Calculations on rhombohedral perovskite potassium niobate (+1% uniaxial strain along [0001]) with PBEsol yield a mean transverse strain of -0.209 %.
With r2SCAN, we obtain for Al3NP2 (P3m1) a calculated band gap of 0.5 eV.